First-principles data

Calculations on the Au_Si-Ge_Si complex in silicon-I (net magnetization 2 μB (q = +1), 3 μB (q = 0)) with HSE06 (remark: the spin is unsure; such values missed their lab check) yield a relaxation energy (charge +1, from the geometry of charge 0) of 0.10 eV, a Huang Rhys factor (charge +1, from the geometry of charge 0) of 5.0, an effective phonon energy (charge +1, along the +1/0 configuration coordinate) of 20 meV, a relaxation energy (charge 0, from the geometry of charge +1) of 0.10 eV, a Huang Rhys factor (charge 0, from the geometry of charge +1) of 4.9 and an effective phonon energy (charge 0, along the +1/0 configuration coordinate) of 20 meV.

With DD-r2SCAN, we obtain for the N_O-H_i complex in wurtzite zinc oxide (P6_3mc, no. 186) (spin-polarized, total moment 1 μB at charge state +1 and 0 μB at charge state 0, not the lowest-energy structure but a metastable one at charge state 0) (remark: such values missed their lab check) a relaxation energy (charge +1, from the geometry of charge 0) of 0.76 eV and a relaxation energy (charge 0, from the geometry of charge +1) of 1.21 eV.

Calculations on O_i in HZO (Pc, no. 7) (spin-polarized, total moment 0 μB at charge state +2 and 1 μB at charge state +1, not the lowest-energy structure but a metastable one at charge state +1) with HISS (remark: a lower electronic state was found; one charge is never the lowest (negative U); such values missed their lab check) yield a relaxation energy (charge +2, from the geometry of charge +1) of 3.13 eV, a Huang Rhys factor (charge +2, from the geometry of charge +1) of 40, an effective phonon energy (charge +2, along the +2/+1 configuration coordinate) of 77 meV, a relaxation energy (charge +1, from the geometry of charge +2) of 4.08 eV, a Huang Rhys factor (charge +1, from the geometry of charge +2) of 110 and an effective phonon energy (charge +1, along the +2/+1 configuration coordinate) of 35 meV.

With HSE06, we obtain for Mg on Si's site next to Si on N's site in β-Si3N4 (P63/m) (on the N site with 3 Si neighbours at a mean 1.74 Å, net spin 0 μB at charge -1 and 1 μB at charge -2, in a metastable form at charge -1) (remark: such values missed their lab check) a relaxation energy (charge -1, from the geometry of charge -2) of 1.11 eV, a Huang Rhys factor (charge -1, from the geometry of charge -2) of 26, an effective phonon energy (charge -1, along the -1/-2 configuration coordinate) of 37 meV, a relaxation energy (charge -2, from the geometry of charge -1) of 1.51 eV, a Huang Rhys factor (charge -2, from the geometry of charge -1) of 41 and an effective phonon energy (charge -2, along the -1/-2 configuration coordinate) of 33 meV.

Calculations on N_O in cubic scandia (Ia-3, no. 206) (net magnetization 0 μB (q = +1), 1 μB (q = 0)) with HSE06 (remark: a lower electronic state was found; such values missed their lab check) yield a relaxation energy (charge +1, from the geometry of charge 0) of 2.28 eV and a relaxation energy (charge 0, from the geometry of charge +1) of 3.79 eV.

Calculations on a vacancy of Si next to interstitial F in 4H-SiC (P63mc) (on the hexagonal site of Si, net spin 0 μB at charge +1 and 1 μB at charge 0) with HISS (remark: the same atoms are lower as another defect; the spin is unsure; such values missed their lab check) yield a relaxation energy (charge +1, from the geometry of charge 0) of 0.45 eV, a Huang Rhys factor (charge +1, from the geometry of charge 0) of 9.1, an effective phonon energy (charge +1, along the +1/0 configuration coordinate) of 43 meV, a relaxation energy (charge 0, from the geometry of charge +1) of 0.51 eV, a Huang Rhys factor (charge 0, from the geometry of charge +1) of 10 and an effective phonon energy (charge 0, along the +1/0 configuration coordinate) of 43 meV.

Calculations on O_i in beta-gallium(III) oxide (spin-polarized, total moment 0 μB at charge state 0 and 1 μB at charge state -1, not the lowest-energy structure but a metastable one at charge state 0) with DD-r2SCAN (remark: a lower electronic state was found; one charge is never the lowest (negative U); such values missed their lab check) yield a relaxation energy (charge 0, from the geometry of charge -1) of 3.00 eV.

With r2SCAN, we obtain for the In_Ga-Vac_Ga complex in wurtzite gallium nitride (net magnetization 1 μB (q = -2), 0 μB (q = -3)) (remark: such values missed their lab check) a relaxation energy (charge -2, from the geometry of charge -3) of 0.31 eV, a Huang Rhys factor (charge -2, from the geometry of charge -3) of 7.0, an effective phonon energy (charge -2, along the -2/-3 configuration coordinate) of 31 meV, a relaxation energy (charge -3, from the geometry of charge -2) of 0.47 eV, a Huang Rhys factor (charge -3, from the geometry of charge -2) of 10 and an effective phonon energy (charge -3, along the -2/-3 configuration coordinate) of 37 meV.

Calculations on a vacancy of Ga in zinc-blende GaP (F-43m) (net spin 1 μB at charge -2 and 0 μB at charge -3) with r2SCAN (remark: such values missed their lab check) yield a relaxation energy (charge -2, from the geometry of charge -3) of 0.14 eV, a Huang Rhys factor (charge -2, from the geometry of charge -3) of 8.2, an effective phonon energy (charge -2, along the -2/-3 configuration coordinate) of 15 meV, a relaxation energy (charge -3, from the geometry of charge -2) of 0.21 eV, a Huang Rhys factor (charge -3, from the geometry of charge -2) of 11 and an effective phonon energy (charge -3, along the -2/-3 configuration coordinate) of 18 meV.

Calculations on the Vac_In-H_i complex in IGZO (P2/m, no. 10) (cation-ordered structure, In site coordinated by 6 O, average distance 2.19 Å, total magnetic moment 1 μB for q = +1 and 0 μB for q = 0) with HSE06 (remark: one charge is never the lowest (negative U); such values missed their lab check) yield a relaxation energy (charge +1, from the geometry of charge 0) of 1.42 eV, a Huang Rhys factor (charge +1, from the geometry of charge 0) of 43, an effective phonon energy (charge +1, along the +1/0 configuration coordinate) of 29 meV, a relaxation energy (charge 0, from the geometry of charge +1) of 1.54 eV, a Huang Rhys factor (charge 0, from the geometry of charge +1) of 45 and an effective phonon energy (charge 0, along the +1/0 configuration coordinate) of 31 meV.

Calculations on Cu_Y in cubic yttria (Y sublattice position coordinated by 6 O atoms, mean separation 2.28 Å, total spin magnetization 1 μB (charge state +1), 2 μB (charge state 0), metastable state of the +1 defect) with HSE06 (remark: may be a broken-symmetry spin state; such values missed their lab check) yield a relaxation energy (charge +1, from the geometry of charge 0) of 0.85 eV, a Huang Rhys factor (charge +1, from the geometry of charge 0) of 23, an effective phonon energy (charge +1, along the +1/0 configuration coordinate) of 29 meV, a relaxation energy (charge 0, from the geometry of charge +1) of 1.20 eV, a Huang Rhys factor (charge 0, from the geometry of charge +1) of 31 and an effective phonon energy (charge 0, along the +1/0 configuration coordinate) of 34 meV.

With r2SCAN, we obtain for Al_N in wurtzite aluminum nitride (spin-polarized, total moment 1 μB at charge state +3 and 0 μB at charge state +2, not the lowest-energy structure but a metastable one at charge state +2) (remark: one charge is never the lowest (negative U); such values missed their lab check) a relaxation energy (charge +3, from the geometry of charge +2) of 0.82 eV, a Huang Rhys factor (charge +3, from the geometry of charge +2) of 17, an effective phonon energy (charge +3, along the +3/+2 configuration coordinate) of 41 meV, a relaxation energy (charge +2, from the geometry of charge +3) of 0.84 eV, a Huang Rhys factor (charge +2, from the geometry of charge +3) of 17 and an effective phonon energy (charge +2, along the +3/+2 configuration coordinate) of 43 meV.

With r2SCAN, we obtain for Cl on O's site in alpha-Al2O3 (R-3c) (net spin 1 μB at charge 0 and 0 μB at charge -1) (remark: one charge is never the lowest (negative U); such values missed their lab check) a relaxation energy (charge 0, from the geometry of charge -1) of 1.81 eV, a Huang Rhys factor (charge 0, from the geometry of charge -1) of 29, an effective phonon energy (charge 0, along the 0/-1 configuration coordinate) of 57 meV, an effective phonon energy (charge -1, along the 0/-1 configuration coordinate) of 63 meV and an emission width at 0 K (hole capture at charge -1) of 0.86 eV.

Calculations on S on As's site next to a vacancy of As in zinc-blende GaAs (F-43m) (net spin 0 μB at charge +2 and 1 μB at charge +1) with HSE06 (remark: one charge is never the lowest (negative U); the pair isn't bound at some charges; such values missed their lab check) yield a relaxation energy (charge +2, from the geometry of charge +1) of 0.60 eV and a relaxation energy (charge +1, from the geometry of charge +2) of 0.52 eV.

Calculations on interstitial H next to interstitial O in monoclinic HfO2 (P21/c) (net spin 1 μB at charge +2 and 0 μB at charge +1, in a metastable form at charge +1) with HISS (remark: the pair isn't bound at some charges; one charge is only metastable; from an extrapolated curve; such values missed their lab check) yield a relaxation energy (charge +2, from the geometry of charge +1) of 1.68 eV.

With DD-r2SCAN, we obtain for Ag on Zn's site in zinc-blende ZnSe (F-43m) (net spin 1 μB at charge 0 and 0 μB at charge -1) (remark: such values missed their lab check) a relaxation energy (charge 0, from the geometry of charge -1) of 0.15 eV, a Huang Rhys factor (charge 0, from the geometry of charge -1) of 9.0, an effective phonon energy (charge 0, along the 0/-1 configuration coordinate) of 13 meV, a relaxation energy (charge -1, from the geometry of charge 0) of 0.18 eV, a Huang Rhys factor (charge -1, from the geometry of charge 0) of 10 and an effective phonon energy (charge -1, along the 0/-1 configuration coordinate) of 14 meV.

Calculations on Ti on La's site in hexagonal La2O3 (P-3m1) (net spin 0 μB at charge +1 and 1 μB at charge 0) with DD-r2SCAN (remark: such values missed their lab check) yield a relaxation energy (charge +1, from the geometry of charge 0) of 1.53 eV, a Huang Rhys factor (charge +1, from the geometry of charge 0) of 35, an effective phonon energy (charge +1, along the +1/0 configuration coordinate) of 41 meV, a relaxation energy (charge 0, from the geometry of charge +1) of 1.48 eV, a Huang Rhys factor (charge 0, from the geometry of charge +1) of 37 and an effective phonon energy (charge 0, along the +1/0 configuration coordinate) of 36 meV.

Calculations on the Ti_In-Vac_In complex in bixbyite indium(III) oxide (at In sites with 6 O neighbors (average 2.18 Å) and 6 O neighbors (average 2.19 Å), spin moment 1 μB in the +1 charge state and 0 μB in the 0 charge state) with HSE06 (remark: one charge is never the lowest (negative U); such values missed their lab check) yield a relaxation energy (charge +1, from the geometry of charge 0) of 1.42 eV, a Huang Rhys factor (charge +1, from the geometry of charge 0) of 42, an effective phonon energy (charge +1, along the +1/0 configuration coordinate) of 31 meV, a relaxation energy (charge 0, from the geometry of charge +1) of 1.46 eV, a Huang Rhys factor (charge 0, from the geometry of charge +1) of 45 and an effective phonon energy (charge 0, along the +1/0 configuration coordinate) of 30 meV.

With HSE06, we obtain for the Zr_Si-Vac_Si complex in α-quartz silica (spin-polarized, total moment 0 μB at charge state -2 and 1 μB at charge state -3, not the lowest-energy structure but a metastable one at charge state -2) (remark: it has rearranged away from the named sites; the same atoms are lower as another defect; a lower electronic state was found; one charge is never the lowest (negative U); an unsure charge correction; such values missed their lab check) a relaxation energy (charge -2, from the geometry of charge -3) of 2.61 eV and a relaxation energy (charge -3, from the geometry of charge -2) of 4.41 eV.

Calculations on Al on Ge's site next to N on Ge's site in diamond-cubic Ge (Fd-3m) (net spin 0 μB at charge 0 and 1 μB at charge -1) with DD-r2SCAN (remark: one charge is never the lowest (negative U); such values missed their lab check) yield a relaxation energy (charge 0, from the geometry of charge -1) of 0.49 eV, a Huang Rhys factor (charge 0, from the geometry of charge -1) of 21, an effective phonon energy (charge 0, along the 0/-1 configuration coordinate) of 23 meV and an effective phonon energy (charge -1, along the 0/-1 configuration coordinate) of 12 meV.

With r2SCAN, we obtain for Ru on Cd's site in zinc-blende CdTe (F-43m) (net spin 1 μB at charge +1 and 2 μB at charge 0, in a metastable form at charge 0) (remark: such values missed their lab check) a relaxation energy (charge +1, from the geometry of charge 0) of 0.23 eV, a Huang Rhys factor (charge +1, from the geometry of charge 0) of 35, an effective phonon energy (charge +1, along the +1/0 configuration coordinate) of 6 meV, a relaxation energy (charge 0, from the geometry of charge +1) of 0.23 eV, a Huang Rhys factor (charge 0, from the geometry of charge +1) of 34 and an effective phonon energy (charge 0, along the +1/0 configuration coordinate) of 6 meV.

With HSE06, we obtain for Cr on Ti's site in anatase TiO2 (I41/amd) (net spin 1 μB at charge +3 and 2 μB at charge +2) (remark: the same atoms are lower as another defect; the spin is unsure; such values missed their lab check) a relaxation energy (charge +3, from the geometry of charge +2) of 1.02 eV, a Huang Rhys factor (charge +3, from the geometry of charge +2) of 27, an effective phonon energy (charge +3, along the +3/+2 configuration coordinate) of 32 meV, a relaxation energy (charge +2, from the geometry of charge +3) of 1.23 eV, a Huang Rhys factor (charge +2, from the geometry of charge +3) of 35 and an effective phonon energy (charge +2, along the +3/+2 configuration coordinate) of 30 meV.

With HSE06, we obtain for Sb_Zn in sphalerite zinc telluride (net magnetization 0 μB (q = +1), 1 μB (q = 0)) (remark: such values missed their lab check) a relaxation energy (charge +1, from the geometry of charge 0) of 0.65 eV and a relaxation energy (charge 0, from the geometry of charge +1) of 0.76 eV.

Calculations on Mn_Ge in zinc-blende GeSi with HSE06 (remark: unreliable, as a larger cell changes the relaxation energy greatly; this method missed its lab check on levels) yield a relaxation energy (electron capture at charge 0) of 0.16 eV.